DFT results

Ge$_2$Nb$_2$Ta (P4/mbm, #127) by DFT-r2SCAN -> formation enthalpy -0.46 eV per atom
Cu$_6$NiPt (I4mm, #107), periodic 1/1 multilayer by PET-OMat-S (machine-learned potential) -> formation enthalpy -0.06 eV per atom
AlCo$_2$GaMn$_2$Pt$_2$ (Pmn2$_1$, #31), periodic 2/2 multilayer by DFT-PBEsol -> formation enthalpy -0.44 eV per atom
A15 GaV$_3$ by OFR2 (remark: doubtful: it includes the strain energy of another functional's geometry) -> formation enthalpy -0.21 eV per atom